[DFT-r2SCAN] Mo (space group Im-3m), Cu-Cl pair (Cu on Mo's site and Cl on Mo's site), 108-site supercell, 2.60 Å apart, on lattice sites 2.73 Å apart, sharing 1 host neighbour (remark: this method missed its lab check on indium's pairs in Cu and Ag): binding energy (positive for attraction) = 0.264 eV
[LAK on r2SCAN geometries] indium zinc oxide (amorphous, 1 In per 2 Zn), O atom (bonded to 1 In and 3 Zn; 3.47 Å from the defect) at interstitial H (charge -1; as a hydroxyl; nearest metals Zn at 2.4 Å, Zn at 2.4 Å, In at 2.6 Å, In at 2.7 Å and Zn at 2.7 Å) (remark: such values missed their lab check; a learned potential made the glass; it may ionize in a larger cell; metals trap two of the electrons, and in HSE06 such forms are almost never as stable as charge +1; includes a lasting rearrangement of the glass): oxygen-17 quadrupolar coupling C_Q = -2.79 MHz
[r2SCAN on r2SCAN+rVV10 geometries] clean Ti(0001), C atom (in CO; bonded to O, and to 3 Ti of the surface) of the adsorbed product of the step CoCp(CO)2 → Co(C5H5)(CO)* + CO*, surface coverage 0.84 nm⁻² (remark: the product may have lower forms): atoms-in-molecules (AIM) charge on C in the ground state = -0.64 e, final-state Bader charge of C, including the core-hole charge = -0.90 e, Bader electron gain ΔN of the adsorbate in response to core ionization (overestimates the transferred charge) = 0.91
[PBEsol + Landauer transport] Mo substituted on the Sc site at the Al3Sc (L1₂) Σ11 (113)[1-10] symmetric tilt boundary, segregant areal density 0.9 nm^-2 (remark: the same calculation in r2SCAN missed its lab check on pure metals' clean boundaries; may not be converged): Δγ_GB (specific resistance change from the clean GB) = 0.040 fΩ m², AR = 1.75 fΩ m², average reflection probability R = 50.2 %, area-normalised Landauer conductance, G/A = 0.2865 ×10¹⁵ S/m²
[DFT-PBEsol] TiN (space group Fm-3m, no. 225), densely packed B-step with triangular microfacets on the Ti termination of the (111) surface, unreconstructed, one layer high, from the vicinal (331) surface with terraces 6.0 Å wide, lowest-energy edge termination in PBEsol at midway chemical potentials, whose least coordinated atom is Ti with 3 neighbours, with 0.67 more N atoms per period than the crystal and its terraces would have, for the N atom with 4 neighbours within 2.53 Å: outward displacement from the bulk position normal to the vicinal surface = -0.06 angstrom, mean signed deviation of bond lengths from their bulk values = -4.2 %
[HSE06 on r2SCAN geometries] ZnO (space group P63mc, no. 186), Sn replacing Zn at an edge-type threading dislocation with an a-type Burgers vector, Burgers vector 1/3⟨11-20⟩, line along [0001], glide plane (1-100), core structure: 8 ring, one defect per 10.4 Å of line (remark: the same calculation in r2SCAN missed its lab check in Si): dislocation binding energy for a Fermi level 0.21 eV above the valence band maximum, positive if attractive = 1.14 eV, dislocation binding energy for a Fermi level 2.45 eV above the valence band maximum, positive if attractive = 1.89 eV
[rev-vdW-DF2] α-cristobalite SiO2(101) with 4.9 single silanols per nm², band of the bend of CH bonded to two C and Hf (mixed with the C-C stretch of CH bonded to two C and Hf; the 3rd highest in wavenumber of 6 such; 4 modes per cell) at the reacting site before the step O-Hf(C5H5)2Cl* + H2O → O-Hf(C5H5)2(OH)* + HCl (earlier: HfCp2Cl2 binds at O-H and loses Cl as HCl), 1.6 nm² cell (remark: not checked against measurements): out-of-plane IR intensity per cell = 2.1 km/mol
[r2SCAN ΔSCF on r2SCAN+rVV10 geometries] (001)-oriented monoclinic HfO2 after surface hydroxylation (7.6 × 10¹⁴ OH/cm² in bridging sites), O atom (bonded to H and C; donating an H bond to O) of intact adsorbed HCOOH, surface coverage 0.95 nm⁻² (remark: its lab check passed, but had no case like this; at best metastable, as a reacted form is lower): O 1s binding energy (referenced to the vacuum level of the adsorbate-free surface, calibrated to one measured line) = 539.14 eV, E_B(O 1s) − E_B(substrate O 1s) = 3.83 eV, ΔBE_initial(O 1s) vs. substrate peak = 2.13 eV, O 1s final-state shift vs. the substrate line = 1.70 eV
[HISS] interstitial H in amorphous SnO2, mean over sites, Fermi level at the conduction band minimum, against ½H2 (remark: a learned potential made the glass; not checked against measurements; some of its traps are shallow in r2SCAN, and may ionise in a larger cell): formation energy of the defect in the -1 charge state = -0.06 eV
[r2SCAN on HSE06 geometries] sinoite (Si2N2O), substitutional Mn on the Si site, charge -2, spin 5/2, about C1 symmetry, nucleus: Si with 3 N at 1.64 to 1.75 Å and 1 O at 1.65 Å, 3.01 Å from the atom with the most spin, mean of 2 alike: Voronoi spin population of the atom = 0.015 electrons
[HISS] F occupying the oxygen site in amorphous 2:3:1 In-Ga-Zn oxide, O site originally coordinated by Ga (1.83 Å) and two In (2.01 and 2.33 Å) (remark: a learned potential made the glass; not checked against measurements; one site in one model): Fermi level, counted upwards from the conduction band minimum, at which the ion takes two electrons and parts into a neutral O vacancy and a distant ion (charge +1) = -0.45 eV
[r2SCAN+rVV10 on rescaled r2SCAN geometries] MoSi2 (space group I4/mmm), H migration by the interstitial mechanism (remark: not checked against measurements): classical (001) in-plane migration barrier (no ZPE) = 0.37 eV, migration energy E_m within the (001) plane including r2SCAN ZPE = 0.37 eV
[r2SCAN+rVV10] Si(100)-(2×1):H with one H bonded to each Si of every dimer, band of the rock of CH3 bonded to Si (mixed with the antisymmetric Si-C stretch of CH3 bonded to Si; the 3rd highest in wavenumber of 3 such; 2 modes per cell) at the reacting site after the step Si-H* + SiMe3Cl → Si-SiMe3* + HCl, 1.2 nm² per periodic cell (remark: the product may have lower forms): band composition (share of the assigned motion) = 73 %
[r2SCAN on HSE06 geometries] β-Ga2O3, substitutional Mo on the Ga site, charge 0, spin 3/2, on the Ga site with 6 O at a mean 2.00 Å, about Cs symmetry, nucleus: Ga with 4 O at 1.83 to 1.87 Å, 3.43 Å from the atom with the most spin, mean of 2 alike: ⁶⁹Ga nuclear quadrupole coupling eQV_zz/h = 14.8 MHz, Voronoi spin population of the atom = 0.004 electrons
[r2SCAN with semicore states] non-crystalline In–Ga–Zn oxide with [In]:[Ga]:[Zn] = 5:1:6, O atom (bonded to 3 In and 1 Zn at 1.95 to 2.44 Å), melt-quench model no. 7, without defects (remark: such values missed their lab check; a learned potential made the glass): oxygen-17 quadrupolar coupling C_Q = 3.89 MHz
[binary-encounter-Bethe (BEB) theory on G0W0 levels//ωB97X-D3(BJ)] gaseous In(OH)(Me-amd)2, name: bis(N,N'-dimethylacetamidinato)(hydroxo)indium (remark: not checked against measurements): σ_ion (total, electron impact, 50 eV) = 36.2 Å², σ_ion (total, electron impact, 70 eV) = 38.6 Å², σ_ion (total, electron impact, 100 eV) = 37.9 Å², σ_ion (total, electron impact, 200 eV) = 30.6 Å², σ_ion (total, electron impact, 500 eV) = 18.3 Å², σ_ion (total, electron impact, 1000 eV) = 11.2 Å²